Calculated properties

| compound | symmetry | method | formation energy [eV/atom] |
|---|---|---|---|
| Pt4AgTi4Cu | #25 | PBEsol | -0.64 |